DFT results

Ba4PI5 [C2/m, #12]
functional: PET-OMAD-S (machine-learned potential)
remark: without LO-TO splitting
ω_max(Γ): 192 cm⁻¹

NiPt3Ta [C2/c, #15]
functional: PBEsol
remark: without LO-TO splitting
ω_max(Γ): 205 cm⁻¹

AuAsO3 [C2/m, #12]
functional: PBEsol
remark: without LO-TO splitting
ω_max(Γ): 714 cm⁻¹

InAt3 [C2/m, #12]
functional: PET-MAD-S 1.6+D3(BJ) (machine-learned potential)
remark: without LO-TO splitting
ω_max(Γ): 147 cm⁻¹